Simulation summary

According to RPBE at r2SCAN's lattice, a Si self-interstitial (Si_i) in zinc blende SiGe (chemically ordered alloy, defect charge +2, point group T_d) (remark: further local modes may be missing) has an average Si–Si bond length over 4 bonds to the defect Si in a 64-site supercell with one k-point of 2.483 Å.